Calculated properties

Crystal & Method & Valence spin splitting [meV] & Conduction spin splitting [meV] & Conduction spin splitting coefficient α [eV Å] \\
\hline
wurtzite-stannite Cu2CdSiSe4 & r2SCAN+SOC & 0.00 & 0.00 & 0.08 \\